Calculated properties

Crystal  Symmetry  Case  Method  Remark  Result
β-Si3N4  P63/m  interstitial O next to interstitial O, charge -1, C1 symmetry, atom: the defect's O with the longer distance to its nearest Si, with 2 Si as neighbours  r2SCAN meta-GGA  -  highest single-atom vibrational wavenumber with all other atoms frozen 885 cm^-1; Einstein wavenumber along the intermediate principal axis (all other atoms fixed) 569 cm^-1; Einstein wavenumber along the softest principal axis (all other atoms fixed) 430 cm^-1
silicon  -  Li_i-O_i pair, charge +1, Cs symmetry, atom: the defect's Li, with 1 O and 10 Si as neighbours  r2SCAN meta-GGA  -  highest single-atom vibrational wavenumber with all other atoms frozen 506 cm^-1; Einstein wavenumber along the intermediate principal axis (all other atoms fixed) 358 cm^-1; Einstein wavenumber along the softest principal axis (all other atoms fixed) 356 cm^-1
bixbyite indium oxide  -  F_O defect, charge +1, C1 symmetry, atom: the defect's F, with 4 In and 2 O as neighbours  RPBE at r2SCAN's lattice  -  highest single-atom vibrational wavenumber with all other atoms frozen 372 cm^-1
alpha-quartz SiO2  P3221  F on O's site, charge -1, C1 symmetry, atom: the defect's F, with 1 Si as neighbours  PBEsol at r2SCAN's lattice  -  highest single-atom vibrational wavenumber with all other atoms frozen 518 cm^-1
gallium nitride  -  F_N-V_Ga pair, charge -1, Cs symmetry, atom: the defect's F, with 3 Ga as neighbours  HSE06 at r2SCAN's lattice  -  Einstein frequency along the stiffest axis (all other atoms fixed, 72-site supercell, single k-point) 298 cm^-1
α-alumina  #167  Si_Al defect, charge +1, C3 symmetry, atom: the defect's Si, with 6 O as neighbours  r2SCAN meta-GGA  -  highest single-atom vibrational wavenumber with all other atoms frozen 529 cm^-1; Einstein wavenumber along the intermediate principal axis (all other atoms fixed) 528 cm^-1; Einstein wavenumber along the softest principal axis (all other atoms fixed) 505 cm^-1
baddeleyite-type hafnium oxide  -  Mg_Hf-H_i pair, charge -1, C1 symmetry, atom: the defect's H, with 1 O, 1 Mg and 1 Hf as neighbours  r2SCAN meta-GGA  -  highest single-atom vibrational wavenumber with all other atoms frozen 3074 cm^-1; Einstein wavenumber along the intermediate principal axis (all other atoms fixed) 1158 cm^-1; Einstein wavenumber along the softest principal axis (all other atoms fixed) 753 cm^-1
diamond-cubic Ge  Fd-3m  N on Ge's site next to Si on Ge's site, at the measured lattice, charge +1, C3v symmetry, atom: the defect's Si, with 1 N and 3 Ge as neighbours  r2SCAN meta-GGA  -  highest single-atom vibrational wavenumber with all other atoms frozen 336 cm^-1; Einstein wavenumber along the intermediate principal axis (all other atoms fixed) 335 cm^-1; Einstein wavenumber along the softest principal axis (all other atoms fixed) 335 cm^-1
4H-silicon carbide  -  F_i-O_i pair, 4H polytype, charge -1, Cs symmetry, atom: the defect's O, with 1 C and 2 Si as neighbours  r2SCAN meta-GGA  -  highest single-atom vibrational wavenumber with all other atoms frozen 956 cm^-1; Einstein wavenumber along the intermediate principal axis (all other atoms fixed) 662 cm^-1; Einstein wavenumber along the softest principal axis (all other atoms fixed) 265 cm^-1
hafnium silicate  #141  V_O-H_i pair, charge +1, Cs symmetry, atom: the defect's H, with 1 Si and 1 Hf as neighbours  r2SCAN meta-GGA  the H fills the vacancy  highest single-atom vibrational wavenumber with all other atoms frozen 2022 cm^-1; Einstein wavenumber along the intermediate principal axis (all other atoms fixed) 962 cm^-1; Einstein wavenumber along the softest principal axis (all other atoms fixed) 753 cm^-1
aluminum nitride  -  V_Al-H_i pair, charge -2, Cs symmetry, atom: the defect's H, with 1 N as neighbours  r2SCAN meta-GGA  -  highest single-atom vibrational wavenumber with all other atoms frozen 3122 cm^-1; Einstein wavenumber along the intermediate principal axis (all other atoms fixed) 969 cm^-1; Einstein wavenumber along the softest principal axis (all other atoms fixed) 938 cm^-1
cubic yttrium oxide  #206  Al_Y-Si_Y pair, charge -1, C1 symmetry, atom: the defect's Al, with 4 O as neighbours  r2SCAN meta-GGA  the structure may be metastable in r2SCAN  highest single-atom vibrational wavenumber with all other atoms frozen 487 cm^-1; Einstein wavenumber along the intermediate principal axis (all other atoms fixed) 445 cm^-1; Einstein wavenumber along the softest principal axis (all other atoms fixed) 410 cm^-1